Computed values

antifluorite K2Se [#225]
functional: PBEsol0
calculated electronic band gap: 3.83 eV